{"formula": "Y5SnTe4", "sg": "I4/m", "xc": "r²SCAN+rVV10", "mean Bader atomic volume of yttrium [Å3]": 17.3, "mean Bader atomic volume of tin [Å3]": 42.4, "mean Bader atomic volume of tellurium [Å3]": 40.9}
{"formula": "monoclinic Mn3FeAsP3", "sg": "Pm", "xc": "r2SCAN", "mean Bader atomic volume of manganese [Å3]": 9.8, "mean Bader atomic volume of iron [Å3]": 10.1, "mean Bader atomic volume of arsenic [Å3]": 16.7, "mean Bader atomic volume of phosphorus [Å3]": 15.7}
{"formula": "monoclinic Pd4Ag3Au2", "sg": "C2/m", "xc": "r2SCAN", "mean Bader atomic volume of palladium [Å3]": 16.0, "mean Bader atomic volume of silver [Å3]": 15.2, "mean Bader atomic volume of gold [Å3]": 18.0}
{"formula": "monoclinic C12H10Li2O6", "sg": "C2/c", "xc": "r²SCAN+rVV10", "mean Bader atomic volume of lithium [Å3]": 3.1, "mean Bader atomic volume of hydrogen [Å3]": 4.7, "mean Bader atomic volume of carbon [Å3]": 10.0, "mean Bader atomic volume of oxygen [Å3]": 18.0}
{"formula": "hexagonal YV6Sn2Ge4", "sg": "P6/mmm", "xc": "r2SCAN", "mean Bader atomic volume of yttrium [Å3]": 14.6, "mean Bader atomic volume of vanadium [Å3]": 12.0, "mean Bader atomic volume of tin [Å3]": 22.6, "mean Bader atomic volume of germanium [Å3]": 20.1}
{"formula": "orthorhombic Ta3RuPt2", "sg": "Pmma", "xc": "r2SCAN", "mean Bader atomic volume of tantalum [Å3]": 13.6, "mean Bader atomic volume of ruthenium [Å3]": 17.1, "mean Bader atomic volume of platinum [Å3]": 19.2}
{"formula": "NiPtGe2", "sg": "P21/m", "xc": "r2SCAN", "mean Bader atomic volume of nickel [Å3]": 12.0, "mean Bader atomic volume of platinum [Å3]": 19.1, "mean Bader atomic volume of germanium [Å3]": 14.3}
{"formula": "Y2RuRh", "sg": "Fm-3m", "xc": "r2SCAN", "mean Bader atomic volume of yttrium [Å3]": 14.4, "mean Bader atomic volume of ruthenium [Å3]": 25.1, "mean Bader atomic volume of rhodium [Å3]": 24.8}
{"formula": "Ta7Co6", "sg": "R-3m", "xc": "r2SCAN", "mean Bader atomic volume of tantalum [Å3]": 15.1, "mean Bader atomic volume of cobalt [Å3]": 13.0}
{"formula": "orthorhombic CuPdAsS2", "sg": "Cmc2_1", "xc": "r2SCAN", "mean Bader atomic volume of copper [Å3]": 12.9, "mean Bader atomic volume of palladium [Å3]": 16.0, "mean Bader atomic volume of arsenic [Å3]": 17.5, "mean Bader atomic volume of sulfur [Å3]": 20.9}
{"formula": "cubic RbBi2", "sg": "Fd-3m", "xc": "r²SCAN+rVV10", "mean Bader atomic volume of rubidium [Å3]": 28.8, "mean Bader atomic volume of bismuth [Å3]": 40.1}
{"formula": "triclinic CaVP2O7", "sg": "P-1", "xc": "r²SCAN+U", "mean Bader atomic volume of calcium [Å3]": 12.2, "mean Bader atomic volume of vanadium [Å3]": 10.6, "mean Bader atomic volume of phosphorus [Å3]": 2.8, "mean Bader atomic volume of oxygen [Å3]": 14.3}